First-principles data

an SnS-type monolayer of SnSiSSe (Si and Se above, Sn and S below), relaxed from a polar start by DFT (LDA) (remark: not checked against measurements; another form is lower than the polar one) → cation effective charge over the full polar displacement 5.4 e